Simulation summary

| Compound | Symmetry | Case | Method | Result |
|---|---|---|---|---|
| Cu$_2$GeS$_3$ | Imm2 | under uniaxial strain of -0.75% in the [010] direction | DFT (r2SCAN) | maximum first-shell bond length around copper 2.298 Å; average lateral strain 0.209 % |
| Au3Cu5 | Cmmm | +2.4% biaxial strain in the (001) plane | DFT (r2SCAN) | maximum first-shell bond length around copper 2.852 Å; perpendicular strain ε$_⊥$ along the (001) normal -3.614 % |
| Cu$_2$Se$_2$SiTe$_2$Zn | Fmm2 | under uniaxial strain of -1% in the [001] direction | DFT (r2SCAN) | maximum first-shell bond length around copper 2.541 Å; average lateral strain 0.376 % |
| Cl$_3$Cu | C2/m | under uniaxial strain of -3.6% in the [001] direction | r2SCAN+D3(BJ) | maximum first-shell bond length around copper 2.334 Å; average lateral strain 0.811 % |
| Cu2SnTe3 | Imm2 | +1% biaxial strain in the (010) plane | DFT (r2SCAN) | maximum first-shell bond length around copper 2.597 Å; perpendicular strain ε$_⊥$ along the (010) normal -0.694 % |
| CuO$_3$Sr$_2$ | Immm | under uniaxial strain of -1% in the [001] direction | DFT (r2SCAN) | maximum first-shell bond length around copper 1.972 Å; average lateral strain 0.303 % |
| chalcostibite CuS$_2$Sb | Pnma | under uniaxial strain of -0.8% in the [010] direction | hybrid DFT (HSE06) | maximum first-shell bond length around copper 2.333 Å; average lateral strain 0.229 % |
| BaCuS$_3$Y | Cmcm | - | DFT (r2SCAN) | maximum first-shell bond length around copper 2.400 Å |